Pb2NaRbI6 in #123 by SevenNet-l3i5 (machine-learned potential) => volume 51.2 Å³ per atom
ordered Sn0.125Si0.375Ge0.5 in #160, under biaxial strain of -0.75% in the (0001) plane by GFN1-xTB (tight binding) => volume 24.0 Å³ per atom